formula & symmetry & case & functional & remark & surface energy [J m-2] & lab value \\
\hline
c-BN & - & (110) slab, thickness t = 7.6 Å & GGA-PBEsol & - & 3.16 & - \\
Cu & Fm-3m & (001) surface, 14.3 Å film & GGA-PBE & doubtful: it includes the strain energy of another functional's geometry & 1.44 & Cu (Fm-3m): mean surface energy = 1.65 J/m² \\
B31 GeRh & - & (001) slab, thickness t = 6.5 Å & GGA-PBEsol & - & 1.79 & - \\
cristobalite O$_2$Si & #92 & (110) slab, thickness t = 10.5 Å & MACE-MPA-0 (machine-learned potential) & - & 2.92 & O2Si (phase not stated): mean surface energy = 0.307 J/m² (silica) \\
TiTa3NbC5 & Imm2 & (010) surface, 8.9 Å film & GGA-PBE & - & 1.50 & - \\
ordered Cs$_{0.5}$K$_{0.5}$ & #123 & (101) slab, thickness t = 11.7 Å & GGA-PBE & doubtful: it includes the strain energy of another functional's geometry & 0.08 & - \\
rock-salt CZr & #225 & (001) slab, thickness t = 11.8 Å & LDA & doubtful: it includes the strain energy of another functional's geometry & 2.05 & CZr (Fm-3m): mean surface energy = 0.9 J/m² \\
Ag3O4 & P21/c & (010) surface, 9.2 Å film & MACE-MPA-0 (machine-learned potential) & - & 0.74 & - \\
ordered Ge$_{0.5}$SiSn$_{0.5}$C & #156 & (11$\bar{2}$0) slab, thickness t = 3.5 Å & GGA-PBEsol & - & 0.82 & - \\
MnP-type TeZr & #62 & (010) slab, thickness t = 7.5 Å & GGA-PBEsol & - & 1.09 & - \\
ordered Sc$_{0.5}$Ga$_{0.5}$N & #156 & (11$\bar{2}$0) slab, thickness t = 10.2 Å & GGA-PBEsol & doubtful: it includes the strain energy of another functional's geometry & 1.49 & - \\
CoNiSi4 & C2/m & (100) surface, 12.3 Å film & GGA-PBEsol & - & 1.54 & - \\